| crystal | symmetry | functional | remark | formation energy from the elements [eV/atom] |
|---|---|---|---|---|
| Ti₃Ir₂NiGa₂Si | #38 | r2SCAN | - | -0.83 |
| BaCa₂Zn₁₁ | #71 | SG4 | - | -0.19 |
| MnPd₄Cu₄ | #139 | HSE06 | doubtful: it includes the strain energy of another functional's geometry | -0.27 |
| Fe₄Ir₄Mn₄Al₃Ga | #215 | MACE-MPA-0 (machine-learned potential) | - | -0.32 |